DFT results

- oxygen-vacancy–chlorine complex near the amorphous SiO2/amorphous InGaZnO4 interface (model no. 2), d_int = 1.7 Å (in a-SiO2, from interface #1): r2SCAN (remark: one site in one model; not checked against measurements) detachment energy of chlorine as a free atom, with the charge state staying at 0 3.18 eV